First-principles data

Q: What does GGA-PBEsol give for the band of the Si-O stretch of OH bonded to Si (one mode per cell) at the reacting site after the step La-O-H* + Hf(NMe2)4 → La-O-Hf(NMe2)3* + HNMe2 (earlier: LaCp3 binds at O-H and loses Cp as CpH, then H2O replaces the grafted group's Cp with OH, releasing CpH (twice)) on hydroxylated α-cristobalite SiO₂(101) (single silanols, 4.9 OH/nm²) (supercell cross-section 1.6 nm²) (remark: not checked against measurements; another conformer than in r2SCAN+rVV10; other bonds also changed, which the equation doesn't show; the product may have lower forms; rough, from few k-points)?
A: The in-plane infrared intensity I_x + I_y per cell is 38 km/mol.